DFT results

CuIn5Se8 in I-4m2, Co substituting for In (6-fold site), 1 in 10 by DFT (PBEsol) -> density of states within about 0.4 eV of the Fermi level 0.248 states/eV per atom
Ti₃Mo₃Al₂C₄ in P3m1 by AM05 -> density of states within about 0.4 eV of the Fermi level 0.416 states/eV per atom
PtNi6 in R-3m by DFT (PBEsol) -> density of states within about 0.4 eV of the Fermi level 1.495 states/eV per atom, spin polarisation near the Fermi level -64.60 %, largest spin moment on one atom 0.714 μB
Nb₃W₂C₂N₃ in P3m1, neutral V(C) defect (site 1 of 2), supercell of 40 atoms by r2SCAN+rVV10 -> density of states within about 0.4 eV of the Fermi level 0.237 states/eV per atom
Cu₂HfP₂ in P-3m1, neutral Cuᵢ defect, supercell of 30 atoms by DFT (PBEsol) -> density of states within about 0.4 eV of the Fermi level 0.188 states/eV per atom
nickel monosilicide in Pmmn by DFT (PBE) -> density of states within about 0.4 eV of the Fermi level 0.270 states/eV per atom
TaWMo₂ in P2/m, Ti(W) defect, with 25% titanium by LAK -> density of states within about 0.4 eV of the Fermi level 0.556 states/eV per atom
Si₃C in P-4m2, P(C) defect, 1 of 8 replaced by LAK -> density of states within about 0.4 eV of the Fermi level 0.081 states/eV per atom
CoAuIn₂ in Cmmm by DFT-LDA -> density of states within about 0.4 eV of the Fermi level 0.738 states/eV per atom, spin polarisation near the Fermi level -26.94 %
Ru₂NiAl₃ in Cmmm, at a (001) biaxial strain of +0.75% by DFT (r2SCAN) (remark: doubtful) -> density of states within about 0.4 eV of the Fermi level 0.285 states/eV per atom
CsCl-type AgLi in Pm-3m by DFT-LDA -> density of states within about 0.4 eV of the Fermi level 0.274 states/eV per atom
Ti2CN in R-3m, W substituting for Ti (next to 6 N), 25% W by DFT (r2SCAN) -> density of states within about 0.4 eV of the Fermi level 0.320 states/eV per atom